First-principles data

Q: What does r2SCAN give for a Ti<sub>3</sub>SiN<sub>4</sub>(111) slab [Pm-3m, cubic] (top layer 3 N (out of 4 N), then Ti<sub>3</sub>Si)?
A: The work function φ is 4.7 eV.

Task: estimate the r2SCAN result for a L21 InMnNi<sub>2</sub>(100) slab (top layer 2 Ni, then MnIn).
Answer: work function φ 4.2 eV

Q: What does r2SCAN give for the (0001) surface of LaYPd2As2 [P-3m1] (ending in half a plane of La over As)?
A: The work function φ is 2.2 eV.

Q: What does r2SCAN give for an ordered Mg<sub>0.5</sub>Zn<sub>1.5</sub>Hf(101) slab [P4/mmm, tetragonal] (top layer Zn (out of MgZn), then HfZn)?
A: The work function φ is 4.2 eV.

Task: estimate the r2SCAN result for a Ni<sub>2</sub>SrGe(10-10) slab [P6<sub>3</sub>/mmc, hexagonal] (top layer 2 Ge, then SrNi<sub>2</sub>).
Answer: work function φ 4.3 eV

Q: What does r2SCAN give for a cubic SnNb<sub>3</sub>(211) slab (top layer Nb, then NbSn)?
A: The work function φ is 4.0 eV.

Task: estimate the r2SCAN result for the (100) surface of YMn4Al8 [I4/mmm] (ending in Al over Al and 4 Mn).
Answer: work function φ 4.5 eV

Q: What does r2SCAN give for a tetragonal RhTi(001) slab (top layer half a layer of Rh, then Ti)?
A: The work function φ is 4.1 eV.

Task: estimate the r2SCAN result for a PdNi<sub>7</sub>Si<sub>8</sub>(010) slab [P-1, triclinic] (top layer Ni, then Si, Si, Ni, Si and Ni).
Answer: work function φ 4.7 eV

Q: What does r2SCAN+rVV10 give for a Mo<sub>3</sub>KTe<sub>3</sub>(21-30) slab [P6<sub>3</sub>/m, hexagonal] (top layer Te, then half a layer of Mo<sub>2</sub>Te<sub>4</sub>, K, 2 Mo, Te and 2 Mo)?
A: The work function φ is 3.6 eV.

Q: What does r2SCAN+rVV10 give for a Ba<sub>2</sub>As(101) slab [I4/mmm, tetragonal] (top layer half a layer of Ba, then As)?
A: The work function φ is 2.1 eV.

Q: What does r2SCAN+rVV10 give for a Ga<sub>4</sub>HgSb<sub>4</sub>Te(0001) slab [R3m, rhombohedral] (top layer half a layer of Hg, then Te)?
A: The work function φ is 4.7 eV.

Experiment gives TiB2 (P6/mmm) a work function of 3.95 eV (probably effective work function, thermionic emission).
Q: What does r2SCAN give for the (10-10) surface of AlB2-type TiB2 [P6/mmm] (ending in half a plane of Ti over B)?
A: The work function φ is 3.5 eV.

Task: estimate the r2SCAN result for an Al<sub>2</sub>GdSi<sub>2</sub>(10-10) slab [P-3m1, trigonal] (top layer half a layer of Gd, then AlSi).
Answer: work function φ 3.1 eV

Task: estimate the r2SCAN result for a TlMgCe(10-10) slab [P-62m, hexagonal] (top layer Ce, then Tl).
Answer: work function φ 3.0 eV

Task: estimate the r2SCAN result for a Fe<sub>6</sub>Ge<sub>2</sub>B(11-20) slab [P-62m, hexagonal] (top layer Fe, then 2 Fe, Fe and Ge<sub>2</sub>B).
Answer: work function φ 4.4 eV

Task: estimate the r2SCAN result for an AlMoFe<sub>2</sub>(111) slab [Fm-3m, cubic] (top layer half a layer of Fe, then Mo).
Answer: work function φ 4.1 eV

Task: estimate the r2SCAN result for an AuAg<sub>3</sub>Sr<sub>2</sub>(20-1) slab [Cm, monoclinic] (top layer SrAg, then Au).
Answer: work function φ 2.6 eV

Task: estimate the r2SCAN result for a PtNi<sub>3</sub>(101) slab [I4/mmm, tetragonal] (top layer Ni, then Ni and Pt).
Answer: work function φ 4.3 eV

Q: What does r2SCAN give for the (111) surface of Co3SnB [Pm-3m] (ending in B over Co3Sn)?
A: The work function φ is 5.0 eV.

Task: estimate the r2SCAN result for an Al<sub>9</sub>Mn<sub>3</sub>Si(10-10) slab [P6<sub>3</sub>/mmc, hexagonal] (top layer 2 Al, then 2 Al and Mn).
Answer: work function φ 4.5 eV

Task: estimate the r2SCAN result for a cubic Laves phase Pd<sub>2</sub>Ca(110) slab (top layer CaPd, then Pd).
Answer: work function φ 3.1 eV

Task: estimate the r2SCAN result for a SnGa<sub>3</sub>Pt<sub>2</sub>Ca<sub>2</sub>(001) slab [Cm, monoclinic] (top layer Ga, then Pt).
Answer: work function φ 4.2 eV

Task: estimate the r2SCAN result for a Sc<sub>5</sub>AsSe<sub>4</sub>(001) slab [Immm, orthorhombic] (top layer half a layer of ScSe, then ScSe).
Answer: work function φ 2.8 eV

Q: What does r2SCAN give for an In<sub>11</sub>MgBa(001) slab [C2/m, monoclinic] (top layer half a layer of BaIn<sub>2</sub>, then 2 In)?
A: The work function φ is 3.3 eV.

Q: What does r2SCAN give for a L21 SnCuRh<sub>2</sub>(100) slab (top layer CuSn, then 2 Rh)?
A: The work function φ is 3.9 eV.

Q: What does r2SCAN give for a GaPd<sub>3</sub>La<sub>4</sub>(010) slab [Pmm2, orthorhombic] (top layer La<sub>2</sub>Pd<sub>2</sub>, then La<sub>2</sub>PdGa)?
A: The work function φ is 2.9 eV.

Task: estimate the r2SCAN+rVV10 result for a Bi<sub>4</sub>Ba<sub>10</sub>O<sub>3</sub>(101) slab [I4/mmm, tetragonal] (top layer BaO, then Ba, BaO and Ba).
Answer: work function φ 2.5 eV

Q: What does r2SCAN give for a GaNiY(001) slab [Pnma, orthorhombic] (top layer Y, then NiGa)?
A: The work function φ is 3.0 eV.

Q: What does r2SCAN give for the (211) surface of Fe5Si3 [Im-3m] (ending in Fe3Si over Fe2Si2)?
A: The work function φ is 4.3 eV.

Task: estimate the r2SCAN result for an Al<sub>6</sub>GaAuLa<sub>2</sub>(112) slab [P4mm, tetragonal] (top layer 2 Al, then La<sub>2</sub>Al<sub>4</sub>).
Answer: work function φ 4.0 eV

Q: What does r2SCAN give for a GaZnZrMg(010) slab [Pmmm, orthorhombic] (top layer MgGa, then ZrZn)?
A: The work function φ is 3.7 eV.